| Compound | Symmetry | Case | Method | Remark | Formation enthalpy [eV] |
|---|---|---|---|---|---|
| Ba5Pd2Bi | No. 69 | Bi_Pd (q = 0) center, 32-atom cell, from the pure elements | HSE06 hybrid DFT | doubtful: it includes the strain energy of another functional's geometry | -1.23 |